Computed values

[GGA-PBEsol] (100) Pd7 V1 surface (I4/mmm, tetragonal), 7.7 Å thick film: DOS within ~0.2 eV of EF = 0.931 states/eV per atom
[GGA-PBEsol] (110) Mo1 Nb2 Zr1 surface (P4/mmm, tetragonal), 4.6 Å thick film: DOS within ~0.2 eV of EF = 1.414 states/eV per atom
[r2SCAN+rVV10] RuRhNi2 (I-4m2), (100) surface, 3.6 Å film: DOS within ~0.2 eV of EF = 1.649 states/eV per atom
[GAM] C5 Ta4 Ti1 (Immm, orthorhombic): DOS within ~0.2 eV of EF = 0.298 states/eV per atom
[MS-PBEl] Ge1 Nb1, slab model of the (001) surface, ~10 Å thick: DOS within ~0.2 eV of EF = 0.472 states/eV per atom
[optB86b-vdW] (001) Cr2 V3 surface (I4/mmm, tetragonal), 21.8 Å thick film: DOS within ~0.2 eV of EF = 1.092 states/eV per atom
[AM05] Mo1 P2 V1 (P-3m1, trigonal): DOS within ~0.2 eV of EF = 0.455 states/eV per atom, mean Fermi velocity ⟨vF⟩ = 3.811 10⁵ m/s
[LDA] As1 Sb2 Sn3 (I4/mmm, tetragonal): DOS within ~0.2 eV of EF = 0.467 states/eV per atom
[r²SCAN] Al1 Ga2 La1 Pt1 (Imm2, orthorhombic): DOS within ~0.2 eV of EF = 0.449 states/eV per atom
[HSE] (110) Al1 Mg1 Sc1 Y1 surface (F-43m, cubic), 10.0 Å thick film: DOS within ~0.2 eV of EF = 0.484 states/eV per atom
[HSE] Cr1 V4 W3 (P4/mmm, tetragonal): DOS within ~0.2 eV of EF = 0.734 states/eV per atom
[r²SCAN] WPtCu (P4/nmm), (100) surface, 6.9 Å film: DOS within ~0.2 eV of EF = 0.622 states/eV per atom
[r²SCAN] Ta3Cu2Al3 (P3m1), (11-20) surface, 6.5 Å film: DOS within ~0.2 eV of EF = 0.562 states/eV per atom
[HSE] (100) Ag2 Cu7 surface (C2/m, monoclinic), 20.8 Å thick film: DOS within ~0.2 eV of EF = 0.221 states/eV per atom
[HSE] (110) Mg4 Pt5 Ti1 surface (P4/mmm, tetragonal), 6.2 Å thick film: DOS within ~0.2 eV of EF = 0.364 states/eV per atom
[r2SCAN+rVV10] Co1 Ta1 Te5 (Cmcm, orthorhombic), 2D sheet, 1-layer-thick film: DOS within ~0.2 eV of EF = 0.482 states/eV per atom